When BaIrPtS4O2 (No. 5) is calculated with optB86b-vdW (remark: doubtful: it includes the strain energy of another functional's geometry), the energy of mixing from BaIrPtO6 and BaIrPtS6 in the P312 structure is -20.49 meV/atom.